B2 CoSi, niobium dopant on a cobalt site, doped with 25% niobium; PBEsol; near-Fermi-level density of states (DOS, window half-width ≈ 0.4 eV): 0.597 states/eV per atom; spin polarisation near the Fermi level: -4.38 %
Ca2Pt2GaSn3 (space group Cm); HSE06; near-Fermi-level density of states (DOS, window half-width ≈ 0.4 eV): 0.278 states/eV per atom
CuHf2Bi3 (space group P-4m2), Pd substituting for Cu, 1 in 4; vdW-DF; near-Fermi-level density of states (DOS, window half-width ≈ 0.4 eV): 0.560 states/eV per atom
ZrPdSn (space group P6_3/mmc), neutral palladium vacancy, calculated in a cell of 36 atoms; PBEsol; near-Fermi-level density of states (DOS, window half-width ≈ 0.4 eV): 0.618 states/eV per atom
ScRuGa3 (space group Pm-3m), zinc dopant on a gallium site (14-fold site), on 1 of 18 sublattice sites; PBEsol; near-Fermi-level density of states (DOS, window half-width ≈ 0.4 eV): 0.370 states/eV per atom
Ta3CN2 (space group P-6m2), H substituting for N (site 1 of 2), 1 in 16; r²SCAN; near-Fermi-level density of states (DOS, window half-width ≈ 0.4 eV): 0.316 states/eV per atom
Mg6Sn5Bi (space group C2/m); r2SCAN+SOC; near-Fermi-level density of states (DOS, window half-width ≈ 0.4 eV): 0.384 states/eV per atom
HfWNbC3 (space group P3m1), nitrogen dopant on a carbon site (next to 3 Hf and 3 W), doped with 16.7% nitrogen; MS0; near-Fermi-level density of states (DOS, window half-width ≈ 0.4 eV): 0.319 states/eV per atom
Ru6GaGe (space group P-6m2); HISS (remark: doubtful: the average over energy may be far from the value at the Fermi level itself, and can even change the other way); near-Fermi-level density of states (DOS, window half-width ≈ 0.4 eV): 0.851 states/eV per atom
Zr2NiAl8 (space group P4/mmm), cobalt dopant on a nickel site, on 1 of 4 sublattice sites; HISS; near-Fermi-level density of states (DOS, window half-width ≈ 0.4 eV): 0.284 states/eV per atom
Cu3Sn (space group P6_3/mmc), germanium dopant on a copper site, on 1 of 18 sublattice sites; HSE06; near-Fermi-level density of states (DOS, window half-width ≈ 0.4 eV): 0.202 states/eV per atom
spinel NiCo2S4; r²SCAN; near-Fermi-level density of states (DOS, window half-width ≈ 0.4 eV): 0.542 states/eV per atom
MgCdRh8Zn4Ge2 (space group I4/mmm); HSE06; near-Fermi-level density of states (DOS, window half-width ≈ 0.4 eV): 0.255 states/eV per atom; E_mix (ref. MgRh4Zn2Ge and CdRh4Zn2Ge, both P4/mmm): 2.163 meV atom⁻¹
LaAuGe (space group P6_3/mmc); HSE06; near-Fermi-level density of states (DOS, window half-width ≈ 0.4 eV): 0.388 states/eV per atom
Hf3UN4 (space group Pm-3m); r²SCAN; near-Fermi-level density of states (DOS, window half-width ≈ 0.4 eV): 0.544 states/eV per atom; Voigt–Reuss–Hill shear modulus: 165.7 GPa; Young's modulus (Voigt–Reuss–Hill average): 413.1 GPa; maximum phonon frequency at Γ (simulation cell): 493.6 cm⁻¹; E_mix (ref. UN and HfN, both Fm-3m): 28.61 meV atom⁻¹; Hill-averaged Poisson ratio: 0.247
MgTaRh2 (space group P4/mmm), niobium dopant on a tantalum site, on 1 of 8 sublattice sites; r²SCAN; near-Fermi-level density of states (DOS, window half-width ≈ 0.4 eV): 0.569 states/eV per atom
Au6Ag15Zn10Ni2 (space group Cm), near pair; vdW-DF2; near-Fermi-level density of states (DOS, window half-width ≈ 0.4 eV): 0.346 states/eV per atom
T′-La2CuO4 (space group I4/mmm), Si substituting for Cu, 1 in 5; HSE06; near-Fermi-level density of states (DOS, window half-width ≈ 0.4 eV): 0.058 states/eV per atom
LaAg5 (space group F-43m), neutral boron interstitial, calculated in a cell of 24 atoms; r2SCAN+SOC; near-Fermi-level density of states (DOS, window half-width ≈ 0.4 eV): 0.452 states/eV per atom
Sr4CrMoO8 (space group Cmmm); LDA; near-Fermi-level density of states (DOS, window half-width ≈ 0.4 eV): 0.295 states/eV per atom; spin polarisation near the Fermi level: -58.52 %; max. atomic spin moment ms: 2.276 μB
V3Cr3Mn2 (space group Pmmm); PBEsol; near-Fermi-level density of states (DOS, window half-width ≈ 0.4 eV): 0.623 states/eV per atom
Li3BaTa4O12 (space group Im-3); HSEsol (remark: doubtful: the average over energy may be far from the value at the Fermi level itself, and can even change the other way); near-Fermi-level density of states (DOS, window half-width ≈ 0.4 eV): 0.122 states/eV per atom
Ti2SnPtSe8 (space group C2/m); rVV10; near-Fermi-level density of states (DOS, window half-width ≈ 0.4 eV): 0.328 states/eV per atom
perovskite YTiO3, silicon dopant on an oxygen site (4-fold site), on 1 of 24 sublattice sites; PBEsol; near-Fermi-level density of states (DOS, window half-width ≈ 0.4 eV): 0.415 states/eV per atom; spin polarisation near the Fermi level: 34.83 %; net spin magnetisation per cell: 3.99 μB; max. atomic spin moment ms: 0.471 μB